Calculated properties

GaAl3O6 (space group P-1), holes / HSE06 + spin-orbit coupling / thermopower S with 1e+18 carriers/cm³ at 900 K: 797 μV/K / thermopower S with 1e+19 carriers/cm³ at 900 K: 599 μV/K / thermopower S with 1e+20 carriers/cm³ at 900 K: 400 μV/K / thermopower S with 1e+21 carriers/cm³ at 900 K: 205 μV/K
La$_2$Be$_2$GeO$_7$ (space group P$\bar{4}$2$_1$m, tetragonal), 600 K / r²SCAN / a-axis phonon thermal conductivity κ$_{ph}$: 3.5 W m-1 K-1 / κ$_{lat}$ (b axis): 3.5 W m-1 K-1 / lattice part of the thermal conductivity along c: 3.5 W m-1 K-1
Dy$_3$S$_2$Cl$_5$ (space group Pnma, orthorhombic) / r²SCAN / lattice vibrational free energy at 50 K: 30 meV/atom / lattice vibrational free energy at 100 K: 26 meV/atom / lattice vibrational free energy at 200 K: 5 meV/atom / lattice vibrational free energy at 298 K: -26 meV/atom / lattice vibrational free energy at 600 K: -164 meV/atom / lattice vibrational free energy at 1000 K: -407 meV/atom
YSc4O (space group Cmcm) / r²SCAN / plasma frequency along the a axis: 2.0 eV / ħω_p,b: 1.9 eV / c-axis plasma frequency: 2.8 eV
MnBPO (space group Pmc2$_1$, orthorhombic) / r²SCAN (remark: has imaginary modes) / phonon ω$_{min}$ (imaginary modes negative): -140 cm⁻¹
SrCaSn$_2$O$_6$ (space group Pmn2$_1$, orthorhombic), 600 K / r²SCAN / lattice thermal conductivity: 2.6 W m-1 K-1 / monoisotopic lattice thermal conductivity: 2.6 W m-1 K-1 / lattice thermal conductivity at a grain size of 100 nm: 2.2 W m-1 K-1 / lattice thermal diffusivity: 0.87 mm²/s / isochoric volumetric heat capacity: 3.03 MJ/(m³ K) / heat-capacity-weighted anharmonic linewidth-to-frequency ratio in percent: 5.9
Fe$_2$Co$_3$ (space group I4/mmm, tetragonal) / GGA-PBEsol / plasma frequency of the majority-spin carriers: 5.5 eV / N(E$_F$) for majority spin: 0.15 per eV per atom / λ (majority spin): 0.077 / majority-spin transport electron-phonon coupling constant: 0.073 / minority-spin plasma energy: 2.2 eV / N(E$_F$) for minority spin: 0.50 per eV per atom
α-SrGe(PO$_4$)$_2$ / r²SCAN / average on-site force constant of Sr: 93 N/m / average on-site force constant of Ge: 459 N/m / average on-site force constant of P: 1032 N/m / average on-site force constant of O: 368 N/m
YNi$_3$AuB (space group P6/mmm, hexagonal) / r²SCAN / average phonon frequency of the Y atoms: 135 cm⁻¹ / average phonon frequency of the Ni atoms: 197 cm⁻¹ / average phonon frequency of the Au atoms: 106 cm⁻¹ / average phonon frequency of the B atoms: 538 cm⁻¹
SrCaB$_5$O$_9$Cl·H$_2$O (space group P1, triclinic), valence-band holes / HSE06 + spin-orbit coupling / maximum power factor per unit relaxation time (PF/τ) at 300 K: 9.8 ×10¹⁰ W/(m K² s) / maximum power factor per unit relaxation time (PF/τ) at 600 K: 11 ×10¹⁰ W/(m K² s) / maximum power factor per unit relaxation time (PF/τ) at 900 K: 10 ×10¹⁰ W/(m K² s)
Ca$_2$TaWO$_6$ (space group R3, rhombohedral), 300 K / r²SCAN+U / third- to second-order force ratio F$_3$/F$_2$ in percent at classical thermal displacements: 15 / percentage of the inverse lifetime of heat-carrying phonons due to four-phonon collisions: 12 / off-diagonal contribution to lattice thermal conductivity in percent: 17
germanium nitride (space group I$\bar{4}$3d, cubic) / r²SCAN / average on-site force constant of Ge: 461 N/m / average on-site force constant of N: 361 N/m
calcite-type magnesium carbonate / r²SCAN / rms atomic displacement of magnesium per Cartesian direction at 0 K: 0.051 angstrom / rms atomic displacement of carbon per Cartesian direction at 0 K: 0.048 angstrom / rms atomic displacement of oxygen per Cartesian direction at 0 K: 0.055 angstrom
monoclinic potassium hexabromotellurate (space group P2$_1$/c, monoclinic) / r²SCAN and r²SCAN+rVV10 / max. polar LO freq.: 223 cm⁻¹
MgBe$_2$S$_3$ (space group Cc, monoclinic) / r²SCAN / S rms displacement from equilibrium along a, ⟨u_a²⟩^(1/2), at 298 K: 0.083 angstrom / rms displacement of S along the b axis at 298 K: 0.081 angstrom / 298 K rms displacement ⟨u_c²⟩^(1/2) of sulfur atoms: 0.085 angstrom
Sr6AlMo3O14 (space group C2) / HSE / high-frequency dielectric constant ε$_∞$: 6.31 / n: 2.51 / birefringence δ: 0.489 / reflectance in the transparent region below the gap: 0.185 / electronic polarizability volume: 48.4 Å³ per formula unit